Computed values

Calculations on a N-on-O substitution neighboring a Ti-on-Zr substitution (N$_\text{O}$–Ti$_\text{Zr}$) in monoclinic ZrO$_2$ (charge -1, on the O site with 4 Zr at 2.15 to 2.27 Å) with DFT-r2SCAN (remark: such values missed their lab check, which had only other elements) yield a Zr 3d E$_B$(defective) − E$_B$(pristine) in the initial-state picture for an atom 2.6 Å from the defect centre of -0.46 eV, a Zr 3d E$_B$(defective) − E$_B$(pristine) in the initial-state picture for an atom 2.8 Å from the defect centre of -0.46 eV and a Zr 3d E$_B$(defective) − E$_B$(pristine) in the initial-state picture for an atom 3.0 Å from the defect centre of -0.25 eV.